DFT results

1. Ni₂Pt, film with its surfaces parallel to the (010) planes, about 11 Å thick, with Co for the outermost Ni: hybrid DFT (HSE06) density of states within about 0.2 eV of the Fermi level 0.277 states/eV per atom, spin polarisation near the Fermi level -43.01 %, largest spin moment on one atom 2.267 μB
2. CoLaSr(100) (space group Cmcm, no. 63), 5.9 Å film: DFT (PBEsol) (remark: doubtful: a label or description may not fit the structure that was computed) density of states within about 0.2 eV of the Fermi level 1.324 states/eV per atom, spin polarisation near the Fermi level 3.27 %, largest spin moment on one atom 0.903 μB
3. Ag₂SbTe₂Se(010) (space group Cmc2₁, no. 36), 10.8 Å film: TM density of states within about 0.2 eV of the Fermi level 0.241 states/eV per atom
4. Zn₃Zr₂(001) (space group Cmcm, no. 63), 8.4 Å film: vdW-DF3-opt2 density of states within about 0.2 eV of the Fermi level 1.204 states/eV per atom
5. YMg₄Ca₅(110) (space group P4/mmm, no. 123), 8.2 Å film: hybrid DFT (HSE06) (remark: doubtful) density of states within about 0.2 eV of the Fermi level 0.802 states/eV per atom
6. MoTiZr₂Se₈ (space group C2/m, no. 12), free-standing 2D crystal, 2 layers: OFR2 density of states within about 0.2 eV of the Fermi level 0.522 states/eV per atom
7. ScTbGe (space group I4/mmm, no. 139): HSE12s density of states within about 0.2 eV of the Fermi level 0.327 states/eV per atom, spin polarisation near the Fermi level 51.94 %, largest spin moment on one atom 6.295 μB
8. TaCo (space group P63/mmc), (10-10) surface, 4.3 Å film: DFT (r2SCAN) density of states within about 0.2 eV of the Fermi level 0.946 states/eV per atom, spin polarisation near the Fermi level -42.42 %, largest spin moment on one atom 1.691 μB
9. SnNi₂Zr₂(100) (space group P4₂/mnm, no. 136), 10.5 Å film: SOGGA density of states within about 0.2 eV of the Fermi level 0.760 states/eV per atom
10. Al₂MnGe(001) (space group Cmcm, no. 63), 15.7 Å film: HSE12 density of states within about 0.2 eV of the Fermi level 0.318 states/eV per atom, spin polarisation near the Fermi level -5.91 %, largest spin moment on one atom 3.305 μB
11. CuAg₃(100) (space group P4/nmm, no. 129), 7.1 Å film: hybrid DFT (HSE06) density of states within about 0.2 eV of the Fermi level 0.230 states/eV per atom
12. Ni2CuAl (space group Pmmm), (110) surface, 6.2 Å film: DFT (PBEsol) density of states within about 0.2 eV of the Fermi level 0.434 states/eV per atom
13. Al₃CrLa₃Ge₂(101̄0) (space group P6̄2m, no. 189), 18.6 Å film: rMS-RPBEl density of states within about 0.2 eV of the Fermi level 0.364 states/eV per atom, spin polarisation near the Fermi level -13.14 %, largest spin moment on one atom 3.421 μB
14. Co₈W(001) (space group I4/mmm, no. 139), 5.2 Å film: DFT (r2SCAN) density of states within about 0.2 eV of the Fermi level 0.785 states/eV per atom, spin polarisation near the Fermi level -21.84 %, largest spin moment on one atom 1.864 μB
15. Mg8Ag2In (space group Imm2), (010) surface, 21.3 Å film: r2SCAN+D3(BJ) density of states within about 0.2 eV of the Fermi level 0.337 states/eV per atom
16. Ni₅Pd₇, film with its surfaces parallel to the (100) planes, about 11 Å thick, with Cu for the outermost Ni: hybrid DFT (HSE06) (remark: doubtful: the cells may be in different spin or electronic states, so their differences needn't come from the stated change) density of states within about 0.2 eV of the Fermi level 0.327 states/eV per atom, spin polarisation near the Fermi level -30.27 %, largest spin moment on one atom 1.431 μB
17. InAg₂MgBa(100) (space group I4̄m2, no. 119), 4.5 Å film: DFT (LDA) (remark: doubtful) density of states within about 0.2 eV of the Fermi level 0.479 states/eV per atom
18. DyAg2In (space group Fm-3m), (110) surface, 4.9 Å film: TASK (remark: doubtful) density of states within about 0.2 eV of the Fermi level 0.930 states/eV per atom
19. Al₅Ga₄Zn (space group P2/m, no. 10): DFT (PBEsol) density of states within about 0.2 eV of the Fermi level 0.407 states/eV per atom
20. MgScPt (space group P-62m), (10-10) surface, 6.1 Å film: hybrid DFT (HSE06) density of states within about 0.2 eV of the Fermi level 0.575 states/eV per atom
21. PdSn (space group P63/mmc): EV93 density of states within about 0.2 eV of the Fermi level 0.465 states/eV per atom, mean Fermi velocity 8.265 10⁵ m/s
22. VSb₃Se₈ (space group R3̄m, no. 166), free-standing 2D crystal, 1 layer: DFT (LDA) density of states within about 0.2 eV of the Fermi level 0.429 states/eV per atom, largest spin moment on one atom 0.882 μB
23. Cu₅Pd₂Rh (space group I4/mmm, no. 139): DFT (LDA) density of states within about 0.2 eV of the Fermi level 0.897 states/eV per atom
24. AlGa₂Fe₆(100) (space group C2/m, no. 12), 3.9 Å film: DFT (r2SCAN) (remark: doubtful: the cells may differ in a second way, such as a distortion that only some of them made, so their differences needn't come from the stated change) density of states within about 0.2 eV of the Fermi level 0.554 states/eV per atom, spin polarisation near the Fermi level -10.24 %